HISS run on F_O in a-InGaZnO4 (cooling rate 3 K/ps), O site with d(O–Zn) = 1.99 Å and d(O–In) = 2.03, 2.05 Å in the defect-free cell (remark: a learned potential made the glass; not checked against measurements; one site in one model; the ion has left its site, so it's more like an interstitial near a neutral vacancy) finished: transition level (+1/−1) below Ec = -0.30 eV